First-principles data

| Crystal | Space group | Case | Theory | Local moment on the Ni atom (charge -1, in its PAW sphere) [μB] | Local moment on the Ni atom (charge -2, in its PAW sphere) [μB] |
|---|---|---|---|---|---|
| Al$_7$BN$_8$ | Cm | nickel incorporated on the boron sublattice, an ordered alloy | r²SCAN | 1.57 | 0.93 |